Simulation summary

[DFT-HSE06] tetragonal WO3 (space group P4/ncc, #130), substitutional Lu impurity at the W site (LuW), substituted fraction x = 1/8 (remark: doubtful: the moment doesn't fit the electron count, so bands are partly filled on this k-mesh): calculated widest band gap in the vicinity of the Fermi level = 0.841 eV, calculated E_LUMO − E_HOMO = 0.000 eV, net spin magnetic moment per cell = 1.5 Bohr magnetons, largest atomic spin magnetic moment = 1.215 Bohr magnetons [experimental value: undoped WO3 (P21/c): band gap = 2.7 eV]
[PET-OMAD-S (machine-learned potential)] Au5Ag2Al (space group Pbam, #55): formation energy per atom = -0.15 eV per atom
[DFT (LDA)] HfWSi (space group Pnma, #62): average DOS within approximately ±0.4 eV of the Fermi level = 0.407 states/eV per atom
[DFT-HSE06] Ru2CuAl3, thin film exposing the (010) face, approximately 12 Å thick, {110} in cubic notation: work function φ = 4.79 eV
[PET-OMat-S (machine-learned potential)] (10-10)-oriented La3RhAl3Ge2 surface (space group P-62m, #189), 12.5 Å thick layer: surface energy per unit area = 0.83 J/m2
[DFT (LDA)] (001)-oriented AuCu3In surface (space group Imma, #74), 6.4 Å thick layer: work function φ = 4.38 eV
[SevenNet-0 (machine-learned potential)] MgCd3SeTe3 (space group P3m1, #156) (remark: without LO-TO splitting): maximum zone-center phonon frequency (no LO-TO splitting) = 250 cm⁻¹
[r²SCAN+SOC] Ti2PBi (space group P6_3/mmc, #194), substitutional Te impurity at the P site (TeP), substituted fraction x = 1/8: average DOS within approximately ±0.4 eV of the Fermi level = 0.503 states/eV per atom